Calculations on Ti-site co-substituted α-PbO2-type TiO2 (1 Bi + 1 Ta, 16-f.u. cell) (minimum-energy configuration among those examined, at zero applied stress) with HSE06 on r2SCAN+rVV10 geometries (remark: the same calculation in r2SCAN+rVV10 missed its lab check; the rutile cell can't hold a distortion that may lower it; these methods wrongly put other TiO2 phases below rutile; the α-PbO2-type cell's phonons weren't tested) yield an energy relative to rutile of -31.7 meV per formula unit. Calculations on α-PbO2-type TiO2 with 4 V for Ti and 1 Ti vacancy in 12 formula units (lowest arrangement found, stress-free) with DFT (PBEsol) (remark: the same calculation in r2SCAN+rVV10 missed its lab check; these methods wrongly put other TiO2 phases below rutile; the α-PbO2-type cell's phonons weren't tested) yield an energy relative to rutile of -10.2 meV per formula unit. With DFT-LDA, we obtain for TiO2:Bi,F (α-PbO2 structure, 1 Bi_Ti and 1 F_O per cell of 16 f.u.) (minimum-energy configuration among those examined, at zero applied stress) (remark: the same calculation in r2SCAN+rVV10 missed its lab check; the rutile cell can't hold a distortion that may lower it; these methods wrongly put other TiO2 phases below rutile; the α-PbO2-type cell's phonons weren't tested) an energy relative to rutile of -37.3 meV per formula unit. With r2SCAN+rVV10, we obtain for Ti-site co-substituted α-PbO2-type TiO2 (1 Nd + 1 Ta, 16-f.u. cell) (minimum-energy configuration among those examined, at zero applied stress) (remark: this method missed its lab check; the rutile cell is partly reconstructed; the rutile cell can't hold a distortion that may lower it; the α-PbO2-type cell is partly reconstructed; these methods wrongly put other TiO2 phases below rutile; the α-PbO2-type cell's phonons weren't tested) an energy relative to rutile of -67.8 meV per formula unit.